Formula, Symmetry, Functional, Result
GaPtTa, P63/mmc, DFT (r2SCAN), mean atoms-in-molecules (AIM) charge on Ta 1.25 e; mean atoms-in-molecules (AIM) charge on Pt -1.52 e; mean atoms-in-molecules (AIM) charge on Ga 0.27 e
SrTeSe2, Pm, hybrid DFT (HSE06), theoretical minimum direct band gap 1.49 eV; theoretical E_gap with SO coupling 1.33 eV; theoretical minimum direct band gap with spin-orbit coupling 1.48 eV
C13H12CrO5, P-1, r2SCAN+rVV10, E_f -0.31 eV/atom
PaCeK2Se4, P2/m, hybrid DFT (HSE06), theoretical band gap 0.00 eV
TaFe2Zn, Fm-3m, DFT (r2SCAN), mean atoms-in-molecules (AIM) charge on Ta 0.76 e; mean atoms-in-molecules (AIM) charge on Fe -0.33 e; mean atoms-in-molecules (AIM) charge on Zn -0.10 e
ThAcTe6, Amm2, r2SCAN+rVV10, ⟨V_Bader⟩(Ac) 25.3 Å³; ⟨V_Bader⟩(Th) 23.2 Å³; ⟨V_Bader⟩(Te) 35.8 Å³
KAuCl4 (potassium tetrachloroaurate), P21/c, r2SCAN+rVV10 shifted to the HSE06 gap, "theoretical onset energy in excess of the band gap E_g 0.44 eV; E_onset (direct absorption, α = 10/μm) 3.40 eV; direct absorption coefficient at 589 nm 0.00 per μm; ideal solar cell efficiency for a 0.5 μm thick absorber with direct absorption only 4.6 %"
NiYTe2, P2/m, r2SCAN+rVV10, "plasma frequency ω_p 2.39 eV; v_F,rms 3.74 ×10⁵ m/s; ρ·λ 35.3 ×10⁻¹⁶ Ω m²; smallest principal plasma frequency 2.19 eV; maximum plasma frequency 2.64 eV; ρ × λ (best axis) 30.5 ×10⁻¹⁶ Ω m²"